DFT results

| Formula | Symmetry | System | Theory | Work function [eV] |
|---|---|---|---|---|
| ZrCuSiAs | P4/nmm | (100) surface, 7.3 Å film | r2SCAN | 4.6 |
| (010)-oriented Y3Ru surface | #62 | 9.1 Å film | HSE06 | 2.7 |